Simulation summary

HSE06 hybrid DFT gives the (001) LaZr8 surface [#139] (6.8 Å slab) a mean density of states in a window of roughly ±0.2 eV centred on EF of 1.382 states/eV per atom. r2SCAN+D3(BJ) predicts that Tl3Al3Se4Te2 [#8] has an average distance from Al to its 4 nearest neighbors of 2.556 Å. GGA-PBEsol gives the Nb_Zr defect in HfZrSbAs [#186] (sublattice concentration 1/8) a mean density of states in a window of roughly ±0.4 eV centred on EF of 0.294 states/eV per atom. r2SCAN+D3(BJ) gives the (100) Y2Cu2O5 surface [#12] (22.9 Å slab) a mean density of states in a window of roughly ±0.2 eV centred on EF of 0.287 states/eV per atom. r2SCAN+rVV10 predicts that the Ni_Pd defect in 1T-PdSe2 (sublattice concentration 1/9) has a substitution energy of 0.0 eV. LAK predicts that Cs3Ag2Cl3IBr [#119] (remark: doubtful: it includes the strain energy of another functional's geometry) has a Cs3Ag2Cl3Br2–Cs3Ag2Cl3I2 mixing energy (I4/mmm endmembers as reference) of -1.686 meV/atom. GGA-PBEsol gives the (0001) ZrTi2Ni9 surface [#166] (6.2 Å slab) a mean density of states in a window of roughly ±0.2 eV centred on EF of 0.961 states/eV per atom. HISS predicts that the Pb_Ga defect in Co3GaAl3 [#166] (sublattice concentration 1/4) has a mean density of states in a window of roughly ±0.4 eV centred on EF of 0.277 states/eV per atom, a spin polarisation in the vicinity of the Fermi level of -4.89 %, a total spin moment per cell of 11.19 Bohr magnetons and a maximum site-projected spin moment of 1.090 Bohr magnetons.